Compound & Symmetry & Functional & Result \\
\hline
MnPdF$_{6}$ & P312 & r²SCAN+U & computed E$_{g}$^dir 0.87 eV \\
MgTa$_{2}$S$_{4}$ & Pmma & hybrid DFT (HSE06) & computed E$_{g}$^dir 1.32 eV \\
AgCo$_{2}$CrSe$_{4}$ & C2/m & DFT (r2SCAN) & computed E$_{g}$^dir 1.05 eV \\
KSnCl$_{3}$ & P2$_{1}$3 & r²SCAN+rVV10 & computed E$_{g}$^dir 3.85 eV \\
Engel's salt (KMgH$_{9}$C$_{2}$O$_{10}$) & - & PBE0 & computed E$_{g}$^dir 7.59 eV; crystal density 1.96 g/cm^3; formation energy with respect to competing phases 11 meV atom⁻¹ \\
GeNCl & Pca2$_{1}$ & hybrid DFT (HSE06) & computed E$_{g}$^dir 4.85 eV \\
full-Heusler Ru$_{2}$TiSi & - & hybrid DFT (HSE06) & computed E$_{g}$^dir 1.26 eV \\
Sr$_{2}$Lu$_{4}$Hg$_{3}$O$_{11}$ & R$\bar{3}$m & hybrid DFT (HSE06) & computed E$_{g}$^dir 3.47 eV \\
KCo$_{2}$O$_{3}$ & P2$_{1}$ & r²SCAN+U & computed E$_{g}$^dir 1.32 eV \\
NaCu2InI6 & Cm & hybrid DFT (HSE06) & computed E$_{g}$^dir 0.47 eV \\
LaMgSnI & P-3m1 & DFT-PBE & computed E$_{g}$^dir 0.99 eV \\
BaY$_{2}$F$_{8}$ & C2/m & hybrid DFT (HSE06) & computed E$_{g}$^dir 9.58 eV \\